Q: What does r2SCAN+rVV10 give for a (101)-oriented surface of monoclinic RbSr2BiO5 (#14)?
A: The specific surface energy is 0.77 J m⁻².